{"formula": "TaReS₂Se₂", "case": "two-dimensional crystal", "xc": "PBEsol", "remark": "doubtful", "ionization potential [eV]": 5.78}